IrSi in Pnma, N migration by the interstitial mechanism, in the fastest direction, along [010] | r²SCAN+rVV10 + harmonic transition-state theory on rescaled r²SCAN geometries and vibrations (remark: not checked against measurements; reaching this path from the most stable site may cost more) | base-10 logarithm of the diffusivity D (m²/s) at 100 °C: -22.7 | base-10 logarithm of the diffusivity D (m²/s) at 400 °C: -15.4 | base-10 logarithm of the diffusivity D (m²/s) at 800 °C: -12.0 | apparent activation energy of the diffusion coefficient at 400 °C: 1.22 eV | log10 of the diffusion pre-exponential factor D_0 (m²/s) at 400 °C: -6.3
molybdenum disilicide, (5 4 -3) facet, C11b structure, unreconstructed, vicinal to (110) | r²SCAN+rVV10 on rescaled PBEsol geometries (remark: not checked against measurements) | electron work function: 4.18 eV
wurtzite AlN alloyed with Sr and Ge at 8.33% and 8.33% of the cation sites, respectively, stress-free, one quasi-random Al40Sr4Ge4N48 cell | HSE06 (remark: the same calculation in r2SCAN+rVV10 missed its lab check) | ε_∞,⊥: 4.43 | high-frequency dielectric constant parallel to the c axis: 4.57
InGaZnO4 in a low-density amorphous state at 4.75 g/cm³, O atom (neighbours Zn at 1.83 Å (which has 3 O), In at 2.16 Å (5 O), In at 2.21 Å (5 O); 3.89 Å from the defect) at an O vacancy (charge +1; the missing O was bonded to 3 In and 1 Ga; nearest metals In at 2.3 Å, Ga at 2.3 Å, In at 2.4 Å, In at 2.5 Å and In at 3.6 Å) | LAK on r²SCAN geometries (remark: a learned potential made the glass; this form is never the stable one in HSE06) | s-projected atomic spin population (PAW sphere): 0.004 electrons | on-site p spin magnetisation within the PAW radius: 0.070 electrons
Si0.5Ge0.5(100)-(2×1), with one H on each dimer atom, reaction Si-H* + AsH3 → Si-AsH2* + H2, 1.22 nm² cell | HSE06-D3(BJ)//r²SCAN+rVV10 (remark: not checked against measurements; one random arrangement of the alloy) | E(adsorbed products) − E(separated reactants): -0.57 eV | reaction energy between isolated reactants and isolated products: -0.53 eV | desorption energy of the gaseous by-product: 0.04 eV
gas-phase dissociative ionization e⁻ + Ga(EtCp)Me → GaMe⁺ + EtCp + 2 e⁻ | B2GP-PLYP-D3(BJ)//ωB97X-D3(BJ) (remark: not checked against measurements) | thermochemical threshold at 0 K: 9.07 eV
cubic ruthenium aluminide in #221, chlorine atoms randomly occupying ruthenium lattice sites, 2.8 per 100 lattice sites, or 6% of the Ru sites | PBEsol | shortest Cl–Cl distance: 2.97 Å | closest Cl···Ru contact: 2.49 Å | closest Cl···Al contact: 2.33 Å | shortest Ru–Ru distance: 2.85 Å | closest Ru···Al contact: 2.38 Å | shortest Al–Al distance: 2.72 Å
(101) surface of α-cristobalite SiO2 with a single-silanol density of 4.9 nm⁻², N atom (in C3H10HfNO2; bonded to 2 C and Hf) of the adsorbed product of the step O-Hf(NEtMe)2(OH)* + H2O → O-Hf(NEtMe)(OH)2* + HNEtMe (earlier: Hf(NEtMe)4 binds at O-H and loses NEtMe as HNEtMe, then H2O replaces the grafted group's NEtMe with OH, releasing HNEtMe), coverage 0.61 per nm² | r²SCAN on r²SCAN+rVV10 geometries (remark: the product may have lower forms) | N Bader charge (ground state): -1.30 e | final-state Bader charge of N, including the core-hole charge: -1.19 e | screening electrons gained by the adsorbate with the core hole (Bader count, which overstates charge transfer): 0.14
amorphous multicomponent oxide with In, Ga and Zn cations in a mole ratio of 1:3:6, O atom (bonded to 1 In, 1 Ga and 1 Zn; to 1 Ga and 2 Zn without the defect; 3.73 Å from the defect) at an O vacancy (charge +2; the missing O was bonded to 1 Ga and 3 Zn; nearest metals Zn at 2.0 Å, Zn at 2.5 Å, Zn at 2.7 Å, Ga at 2.8 Å and Ga at 3.1 Å) | r²SCAN (remark: not checked against measurements; a learned potential made the glass; includes a lasting rearrangement of the glass; without the cell's charged background, about 0.2 eV higher per unit of positive charge; with the core hole its sign may differ) | O 1s binding energy shift without final-state effects, relative to the O average in the defect-free film: 0.14 eV | initial-state oxygen 1s core-electron binding energy minus that of the same atom without the defect: -0.20 eV
clean (10-10) surface of AlN, Cl atom (bonded to Al of the surface) of reacted BCl3 (split into BCl2 (on Al and N) and Cl (on Al)), coverage 1.08 per nm² | r²SCAN+rVV10 (remark: other products may be lower) | Cl–Al bond length to the surface: 2.16 Å | vertical offset Δz from the highest non-H atom of the pre-adsorption surface: 2.2 Å
Cl-adsorbed GaAs(110) (θ = 1.5 Cl/nm², initially adsorbate-free surface), reaction HCl(g) → Cl(surface) + 1/2 H2(g), 1.35 nm² cell | r²SCAN+rVV10 (remark: this method missed its lab check on metals) | ΔE_r averaged over coverage from 0 to this value: -0.74 eV
tetragonal ditantalum silicide in #140, Si–vacancy pair on the Ta sublattice | PBEsol (remark: the same calculation in r2SCAN missed its lab check on diffusion in compounds) | effective energy of formation of the defect at 300 °C, stoichiometric crystal: 4.61 eV